Simulation summary

Within r2SCAN+rVV10, an Ag dopant on a Pd site (next to 4 Hf and 8 Pd) in HfPd₆Al (space group P4/mmm) (1/24 substitution) (remark: doubtful) is found to have a density of states within about 0.4 eV of the Fermi level of 0.355 states/eV per atom.

MoV3S8 (space group P1) was studied in optPBE-vdW, where its density of states within about 0.4 eV of the Fermi level equals 0.490 states/eV per atom, its spin polarisation near the Fermi level equals -17.79 % and its largest spin moment on one atom equals 0.854 μB.